{"compound": "Ti2CSi", "space_group": "P21/m", "system": "(100) surface, 4.7 Å film", "method": "PBE", "mean nearest-neighbour distance [Å]": 2.252, "vertical distance between the film's topmost and bottommost nuclei [Å]": 3.240, "separation of the closest pair of atoms [Å]": 2.118}
{"compound": "KInTe2", "space_group": "I4/mcm, No. 140", "system": "(101) facet, 8.5 Å film", "method": "PBE", "mean nearest-neighbour distance [Å]": 2.966, "vertical distance between the film's topmost and bottommost nuclei [Å]": 6.928, "separation of the closest pair of atoms [Å]": 2.652}
{"compound": "ZrTiSi4", "space_group": "Amm2, No. 38", "system": "(010) facet, 3.6 Å film", "method": "PBEsol", "mean nearest-neighbour distance [Å]": 2.436, "vertical distance between the film's topmost and bottommost nuclei [Å]": 2.749, "separation of the closest pair of atoms [Å]": 2.358}
{"compound": "CuSnO2", "space_group": "P4mm", "system": "sheet, 1 layer", "method": "rev-vdW-DF2", "mean nearest-neighbour distance [Å]": 2.019, "out-of-plane distance between the outermost atoms [Å]": 1.572, "lattice constant a [Å]": 3.810}
{"compound": "Zn4SSe3", "space_group": "R3m, No. 160", "system": "(11-20) facet, 3.9 Å film", "method": "PBEsol", "mean nearest-neighbour distance [Å]": 2.318, "vertical distance between the film's topmost and bottommost nuclei [Å]": 2.448, "separation of the closest pair of atoms [Å]": 2.238}
{"compound": "CoNiGe2", "space_group": "Pmn21, No. 31", "system": "(010) facet, 5.3 Å film", "method": "PBEsol", "mean nearest-neighbour distance [Å]": 2.350, "vertical distance between the film's topmost and bottommost nuclei [Å]": 4.520, "separation of the closest pair of atoms [Å]": 2.337}
{"compound": "CoZn", "space_group": "P6/mmm, No. 191", "system": "(10-10) facet, 7.1 Å film", "method": "PBE", "mean nearest-neighbour distance [Å]": 2.448, "vertical distance between the film's topmost and bottommost nuclei [Å]": 5.198, "separation of the closest pair of atoms [Å]": 2.412}
{"compound": "Sn2CGe", "space_group": "R3m, No. 160", "system": "(11-20) facet, 7.8 Å film", "method": "PBEsol", "mean nearest-neighbour distance [Å]": 2.276, "vertical distance between the film's topmost and bottommost nuclei [Å]": 7.341, "separation of the closest pair of atoms [Å]": 2.116}
{"compound": "211 MAX phase V2AlC", "system": "(10-10) facet, 7.6 Å film", "method": "PBE", "mean nearest-neighbour distance [Å]": 2.163, "vertical distance between the film's topmost and bottommost nuclei [Å]": 6.803, "separation of the closest pair of atoms [Å]": 1.967}
{"compound": "BN", "space_group": "F-43m, No. 216", "system": "(110) facet, 5.1 Å film", "method": "PBEsol", "mean nearest-neighbour distance [Å]": 1.482, "vertical distance between the film's topmost and bottommost nuclei [Å]": 3.804, "separation of the closest pair of atoms [Å]": 1.455}
{"compound": "HfVO4", "space_group": "Cmmm, No. 65", "system": "(100) facet, 6.5 Å film", "method": "PBEsol", "mean nearest-neighbour distance [Å]": 1.872, "vertical distance between the film's topmost and bottommost nuclei [Å]": 6.311, "separation of the closest pair of atoms [Å]": 1.715}
{"compound": "NiZnAl4", "space_group": "I422, No. 97", "system": "(100) facet, 6.0 Å film", "method": "PBEsol", "mean nearest-neighbour distance [Å]": 2.398, "vertical distance between the film's topmost and bottommost nuclei [Å]": 4.739, "separation of the closest pair of atoms [Å]": 2.378}
{"compound": "Mn", "space_group": "Fm-3m, No. 225", "system": "(001) facet, 10.5 Å film", "method": "PBE", "remark": "doubtful", "mean nearest-neighbour distance [Å]": 2.438, "vertical distance between the film's topmost and bottommost nuclei [Å]": 8.602, "separation of the closest pair of atoms [Å]": 2.417}
{"compound": "Bi", "system": "thin film exposing the (11-20) face, about 12 Å thick, with In for the outermost Bi", "method": "PBE", "mean nearest-neighbour distance [Å]": 3.087, "out-of-plane distance between the outermost atoms [Å]": 8.582, "nearest-neighbour distance from a substitution site to the rest of the slab [Å]": 3.088}
{"compound": "InGaAl2P4", "space_group": "Cm", "system": "(010) surface, 7.9 Å film", "method": "PBEsol", "mean nearest-neighbour distance [Å]": 2.359, "vertical distance between the film's topmost and bottommost nuclei [Å]": 6.581, "separation of the closest pair of atoms [Å]": 2.324}
{"compound": "RhCo", "space_group": "R-3m, No. 166", "system": "(10-10) facet, 6.0 Å film", "method": "PBEsol", "mean nearest-neighbour distance [Å]": 2.462, "vertical distance between the film's topmost and bottommost nuclei [Å]": 5.066, "separation of the closest pair of atoms [Å]": 2.374}